Calculated properties

an isolated pair of neutral P and Xe atoms (lowest electronic state found, relative to the separate atoms) was studied in scalar-relativistic ωB97M-V (remark: not checked against measurements), where its V(r = 3.25 Å) equals 0.152 eV, its V(r = 3.5 Å) equals 0.047 eV and its V(r = 3.75 Å) equals 0.003 eV.

Within transition-state theory on rev-vdW-DF2//r²SCAN+rVV10, the reaction HfCp2Me2 → Hf(C5H5)2Me* + Me* (HfCp2Me2 = bis(cyclopentadienyl)dimethylhafnium) at a full inhibitor layer of butylphosphonic acid (bound by BuPO3H2 → PC4H10O3* + ½ H2; 5.4 per nm²) on bare (110) face of tungsten (surface cell area 1.48 nm², p = 10 Pa) (remark: not checked against measurements; a surface atom is drawn up, over an unknown barrier; from a constrained structure, not a true saddle; its electronic state is in doubt; the final products' energy is unknown; the inhibitors move aside, over an unknown barrier; with estimated vibrations) is found to have a log₁₀ of the net reaction rate per surface site (s⁻¹) at 150 °C, side reactions ignored of -138.6, a log₁₀ of the net reaction rate per surface site (s⁻¹) at 250 °C, side reactions ignored of -112.8 and a log₁₀ of the net reaction rate per surface site (s⁻¹) at 350 °C, side reactions ignored of -95.4.

Within GGA-PBEsol, wurtzite AlN co-doped with Zn on 2.08% of cation sites and O on 2.08% of anion sites (stress-free, Al47ZnN47O SQS supercell, one configuration, monodomain) (remark: the same calculation in r2SCAN+rVV10 missed its lab check) is found to have a piezoelectric charge coefficient (d33) of 6.0 pm/V, a piezoelectric charge coefficient (d31) of -2.5 pm/V, a piezoelectric charge coefficient (d15) of -3.1 pm/V and an effective piezoelectric coefficient d33,f of a clamped film along c of 4.49 pm/V.

SrPd5 [P6/mmm] (r2SCAN structure) was studied in HSE06 + Boltzmann transport with a constant mean free path (remark: not checked against measurements), where its three-axis average of the transverse orbital MR at a field-mean free path product of 100 T nm equals 2.3 %, its three-axis average of the transverse orbital MR at a field-mean free path product of 1000 T nm equals 44 %, its ordinary (orbital) longitudinal magnetoresistance averaged over three axes at a field–mean-free-path product of 100 T nm equals 1.3 % and its ordinary (orbital) longitudinal magnetoresistance averaged over three axes at a field–mean-free-path product of 1000 T nm equals 17 %.

The reaction SiCl2(g) + Cl* → SiCl3* (insertion in a surface bond) at a surface Si atom on Cl-covered Si(001)-2×1, strained by +3.0% in its plane (2.51 nm² cell) was studied in transition-state theory on HSE06-D3(BJ)//r²SCAN+rVV10 (remark: not checked against measurements), where its log10(rate/s⁻¹) per free site from the gas at 1 Torr, 400 °C equals 1.3, its log10(rate/s⁻¹) per free site from the gas at 1 Torr, 600 °C equals 1.3, its log10(rate/s⁻¹) per free site from the gas at 1 Torr, 800 °C equals 1.4, its log10(rate/s⁻¹) per free site from the gas at 1 Torr, 1000 °C equals 1.5, its log10(k/s⁻¹) from the adsorbed state at 400 °C equals 9.6 and its log10(k/s⁻¹) from the adsorbed state at 600 °C equals 10.0.

The reaction Hf-O + NH3 → Hf-NH2 + H-O of one molecule with one Hf-O bond in amorphous HfO2 (at one 3.55 Å bond picked for a low transition state, with the attacked Hf bonded to 6 O, and the leaving O to 3 Hf at angles of 85°, 95° and 126° to the bond, before the molecule comes) was studied in r²SCAN+rVV10 (remark: a learned potential made the glass), where its Bader charge on the attacked Hf atom equals 2.64 e and its Bader charge q(O) of the leaving atom equals -1.32 e.

one V atom on free-standing monolayer 1H-WS2 with one W vacancy (at its deepest site) was studied in r²SCAN+rVV10, where its atom-to-midplane distance of the sheet equals 0.00 Å, its Bader effective charge of V, positive for electron loss equals 1.46 e, its V magnetic moment (Hirshfeld) equals 0.46 μB, its net spin moment equals 1 μB, its minimum V–S separation equals 2.35 Å and its minimum V–W separation equals 3.15 Å.

Within r²SCAN, the complex formed by a substitutional boron impurity at the silicon site and an interstitial sodium atom in alpha-quartz silica (charge 0, C1 symmetry, local vibrational mode: the 3rd highest of 3, in a phonon gap) (remark: its lab check passed, but had no case like this; may lie within the host's longitudinal optical band) is found to have a wave number within the harmonic approximation of 890 1/cm, a harmonic local-mode frequency with boron-10 substituted for the defect's boron-11 atom of 919 1/cm and a harmonic vibrational wavenumber with ³⁰Si substituted for ²⁸Si at one nearby Si atom of 887 1/cm.